Computed values

compound  symmetry  system  functional  calculated width of the largest electronic gap close to EF [eV]  calculated electronic gap between occupied and empty levels [eV]
Na2CdSnO4  #10  neutral Na self-interstitial, cell size N_atoms = 32  HSE06  2.542  0.000